C12H11BrN2O2 in P-1 was studied in r2SCAN+rVV10 shifted to the HSE06 gap, where its Abbe number equals 12.

Fe4MnVSi2 in R-3m, #166 was studied in r2SCAN+SOC, where its magnetic anisotropy constant equals 0.11 MJ/m³, its magnetic anisotropy energy equals 0.020 meV per magnetic atom, its magnetic anisotropy field equals 0.51 T, its magnetic hardness parameter equals 0.69 and its bound on the energy product equals 58 kJ/m³.

Ir-193 Mossbauer data on IrRh3Ca2Sb4 in P-4m2, #115 was studied in r2SCAN, where its quadrupole splitting (Ir) equals -0.77 mm/s, its field gradient Vzz (Ir) equals -4.96 ×10²¹ V/m² and its field gradient's asymmetry (Ir) equals 0.00.

Within r2SCAN+rVV10, Sb-121 Mossbauer data on NpNa3Sb2Te6 in C2/m, #12 is found to have an isomer shift against InSb (Sb) of -7.19 mm/s, a quadrupole coupling (Sb) of 0.81 mm/s, a field gradient Vzz (Sb) of -1.84 ×10²¹ V/m² and a field gradient's asymmetry (Sb) of 0.15.

CsZr2As3O12 in R-3c, #167 (300 K) was studied in r2SCAN, where its lattice thermal conductivity (c) equals 1.8 W/(m K).

Within r2SCAN+SOC, LaFeRu in Imma is found to have a magnetic anisotropy constant of 0.027 MJ/m³ and a magnetic anisotropy energy of 0.0094 meV per magnetic atom.

Within r2SCAN+rVV10 shifted to the HSE06 gap, TbDyCl3 in C2/m (remark: 4f levels left out) is found to have a direct absorption at 589 nm of 25 per μm.

AlSe in P6_3/mmc, #194 was studied in HSE06+SOC, where its undoped Seebeck coefficient (c, 900 K) equals 479 μV/K.